Calculated properties

Formula; System; Method; Remark; Minimum pseudocubic lattice parameter [Å]; Middle pseudocubic lattice parameter [Å]; Longest pseudocubic lattice constant [Å]
HfO₂:La,Ta (6.25 and 6.25 cat%, respectively) in the monoclinic P21/c phase; polar-phase (001) in-plane lattice, ε∥ = 0%, this phase in its lowest-energy epitaxial orientation, single quasirandom Hf₂₈La₂Ta₂O₆₄ supercell; DFT (LDA); not checked against measurements; 5.017; 5.203; 5.227